Computed values

| Crystal | Symmetry | Theory | Mean atomic volume [Å^3/atom] |
|---|---|---|---|
| ZrAl₄C₄ | P-3m1 | r²SCAN | 12 |
| YAlF₆ | R-3 | r2SCAN0 | 15 |
| PbGd4O4Br | P42/mmc | r2SCAN+rVV10 | 20 |
| KMnO2 | Cmc21 | r2SCAN+U+rVV10 | 13 |
| LiMnBi | P4/nmm | GGA-PBE | 21 |
| K₄SmZn₃ | P-3m1 | r²SCAN | 44 |
| MnPF6 | R-3 | r2SCAN+U | 15 |
| Ti4Ni3Al5 | Amm2 | GGA-PBE | 14 |
| VTcI₆ | P4₂/m | r2SCAN+rVV10 | 36 |
| Tl₂Pb₂Te₃ | I-4 | LDA | 31 |
| ZnGaO(PO₄) | C2/m | r²SCAN | 12 |
| CuMnTeO6 | P1 | r2SCAN+U | 11 |